## AlZnON in Pmc2₁, no. 26
HSE06 results
magnetic moment per atom: 0.0 Bohr magnetons per atom

## Be₂Si₂AsP₃ in C2, no. 5
HSE06 results
theoretical smallest direct band-gap energy E_g,dir: 1.79 eV
theoretical E_gap with SO coupling: 1.63 eV

## AuPdPr(001) surface in C2/m, no. 12
RPA, on RPBE's structures results
RPA adsorption energy of H: -0.09 eV
CO adsorption energy (RPA): -0.34 eV
atomic hydrogen adsorption energy minus CO adsorption energy within the random-phase approximation (RPA): 0.26 eV

## Ag₆MgLi₃ in P4mm, no. 99
r²SCAN results
average volume per atom: 16 A^3/atom

## HgSr₃O(110) surface in Pm3̄m, no. 221
r2SCAN+rVV10 results
surface energy per unit area: 0.6 J m-2

## In₆Cu₆Ca(001) surface in Immm, no. 71
r²SCAN results
surface energy per unit area: 0.9 J m-2

## TaS₅ in P2₁/m, no. 11
r2SCAN+D4 results
magnetic moment per atom: 0.0 Bohr magnetons per atom

## NiZnLa₂O₆ in R3̄, no. 148
r2SCAN+U results
incompressibility: 175 GPa

## chalcopyrite ZnSiSb₂(110) surface
r²SCAN results
r2SCAN E_ads(H₂O, molecular): -0.68 eV

## Co5Ga in C2/m, interstitial C
r²SCAN results
binding energy of a single interstitial C atom: -1.09 eV
V(host + one C atom) − V(host): 2.8 Å3
C-induced change in net cell magnetic moment (one atom added): -2.87 μB

## NdB in R-3m
r2SCAN+D4 results
elastic shear modulus: 26 GPa
modulus of elasticity: 68 GPa

## NdB₆(110) surface in Pm3̄m, no. 221
r²SCAN results
surface energy per unit area: 1.8 J m-2